According to DFT-PBEsol, an isolated Al adatom on Al(111) with in-surface Ga at a concentration of 1/4 ML (remark: the same calculation in r2SCAN+rVV10 missed its lab check on metal adatoms; the added element's arrangement is assumed) has an adsorption energy from the free atom (negative if bound) of -2.979 eV.
According to r²SCAN on r²SCAN+rVV10 geometries, a surface Hf atom (bonded to 5 O and N, and to C of the adsorbate; 1.3 Å below the adsorbate-free surface's top heavy atom) beside intact adsorbed CO on aminated monoclinic HfO2(001) (bridging NH2: 3.8 nm⁻², bridging OH: 3.8 nm⁻²) (surface coverage 0.95 nm⁻²) (remark: the surface is metastable, as it has a lower form) has a Bader charge of Hf (ground state) of 2.58 e and a Bader charge of Hf (with the core hole, counting its charge) of 2.72 e.